Computed values

r2SCAN on r2SCAN+rVV10 geometries run on Si(110) with a full monolayer of H, one bound to each top Si atom, surface Si atom (bonded to H and 2 Si, and to O of the adsorbate; 0.3 Å above the adsorbate-free surface's top heavy atom; one of 2 alike) beside reacted RuO4 (split into HO3Ru (with H from the slab, on Si) and O (on Si)), coverage 0.80 × 10¹⁴ cm⁻² (remark: other products may be lower) finished: Bader atomic charge q(Si) in the electronic ground state = 1.33 e, Bader charge on Si in the core-hole state, including the charge of the hole = 0.49 e, highest minus lowest initial-state Si 2p3/2 core-level shift (CLS) among like atoms = 0.10 eV
r2SCAN with HSE06 band edges run on luzonite-type Ga₀.₇₅Al₀.₂₅As, Pd_{Al}, chemically ordered alloy (remark: a charge may not be stable) finished: most positive stable charge = 2 e